Simulation summary

Within DFT-r2SCAN, LuTaO4 [P21] is found to have a theoretical Eg^dir of 4.19 eV.

trigonal B2 Ge1 Mg1 O6 [P-31c, No. 163] (start: r²SCAN) was studied in GW (G0W0 from r²SCAN), where its theoretical electronic band gap equals 7.2 eV.

Within PBEsol, harmonic, tetragonal Bi1 Br1 O2 Zn1 [P4mm, No. 99] is found to have a lowest Γ-point optical phonon frequency (PBEsol, negative if imaginary) of 75 cm⁻¹, a PBEsol maximum zone-center phonon frequency without the nonanalytic term of 473 cm⁻¹, a lowest cell-doubling zone-boundary phonon frequency from PBEsol (imaginary frequencies given as negative) of 23 cm⁻¹, a PBEsol minimum phonon frequency ω_min (negative if imaginary, otherwise set to 0) of 0 cm⁻¹, a maximum lattice vibrational frequency at the PBEsol level of 542 cm⁻¹ and a PBEsol mean phonon frequency ⟨ω⟩ of 228 cm⁻¹.

tetragonal Cs1 Nb2 O8 S2 Sr2 Ta1 [P4/mmm, No. 123] was studied in DFT-PBE, where its formation energy per atom equals -2.5 eV atom⁻¹.